DFT results

We ran r²SCAN+rVV10 on Ru2Y2LiI3 (space group P2_1/m, No. 11) and found that its magnetic moment is 0.00 μB/atom.
We ran DFT (r2SCAN) on Ni2LiP2 (space group I4/mmm, No. 139) and found that its resistivity at 300 K is 20.9 μΩ cm.